First-principles data

Ca2Ir4ZnP3 (space group P-4m2) / r²SCAN / R at λ = 450 nm: 48 % / R at λ = 550 nm: 54 % / R at λ = 633 nm: 54 % / R at λ = 650 nm: 54 %
MgCrON (space group P4/mmm) / r²SCAN / R at λ = 450 nm: 32 % / R at λ = 550 nm: 26 % / R at λ = 633 nm: 24 % / R at λ = 650 nm: 24 %
Mg₃Ag₁₂In (space group P4/mmm) / r²SCAN / R at λ = 450 nm: 58 % / R at λ = 550 nm: 74 % / R at λ = 633 nm: 91 % / R at λ = 650 nm: 92 %
BaCaSn (space group P-62m) / r²SCAN / R at λ = 450 nm: 40 % / R at λ = 550 nm: 48 % / R at λ = 633 nm: 49 % / R at λ = 650 nm: 49 %
BaSr (space group Cmmm) / r²SCAN / R at λ = 450 nm: 49 % / R at λ = 550 nm: 55 % / R at λ = 633 nm: 57 % / R at λ = 650 nm: 57 %
antiperovskite Nd₃AlC / r²SCAN / R at λ = 450 nm: 52 % / R at λ = 550 nm: 50 % / R at λ = 633 nm: 49 % / R at λ = 650 nm: 48 %
Ag3ZnAl6 (space group P-3m1) / r²SCAN / R at λ = 450 nm: 81 % / R at λ = 550 nm: 82 % / R at λ = 633 nm: 83 % / R at λ = 650 nm: 83 %
BaRhGa₃ (space group Imma) / r²SCAN / R at λ = 450 nm: 55 % / R at λ = 550 nm: 55 % / R at λ = 633 nm: 56 % / R at λ = 650 nm: 55 %
SrIrGe (space group P4/nmm) / r2SCAN+rVV10 / R at λ = 450 nm: 31 % / R at λ = 550 nm: 42 % / R at λ = 633 nm: 44 % / R at λ = 650 nm: 43 %
LaPdAgSn₂ (space group P4/nmm) / r²SCAN / R at λ = 450 nm: 43 % / R at λ = 550 nm: 49 % / R at λ = 633 nm: 51 % / R at λ = 650 nm: 52 %
In2Sn5 (space group Immm) / r²SCAN / R at λ = 450 nm: 85 % / R at λ = 550 nm: 85 % / R at λ = 633 nm: 84 % / R at λ = 650 nm: 84 %
LaCu₂Al₁₀ (space group Fmmm) / r²SCAN / R at λ = 450 nm: 74 % / R at λ = 550 nm: 76 % / R at λ = 633 nm: 77 % / R at λ = 650 nm: 77 %
La2Rh2Zn (space group C2/c) / r²SCAN / R at λ = 450 nm: 52 % / R at λ = 550 nm: 50 % / R at λ = 633 nm: 51 % / R at λ = 650 nm: 52 %
Ti₂Ni₃Al (space group P4/mmm) / r²SCAN / R at λ = 450 nm: 49 % / R at λ = 550 nm: 44 % / R at λ = 633 nm: 35 % / R at λ = 650 nm: 35 %
Sr2Pt2Au (space group Immm) / r²SCAN / R at λ = 450 nm: 38 % / R at λ = 550 nm: 44 % / R at λ = 633 nm: 46 % / R at λ = 650 nm: 47 %
YCoAl₄ (space group Cmcm) / r²SCAN / R at λ = 450 nm: 55 % / R at λ = 550 nm: 55 % / R at λ = 633 nm: 53 % / R at λ = 650 nm: 54 %